r2SCAN run on Al₃YZn₂ (C2/m) finished: interband part of Im ε(ω) at a photon energy of 3 eV = 20, interband part of Im ε(ω) at a photon energy of 5 eV = 5.1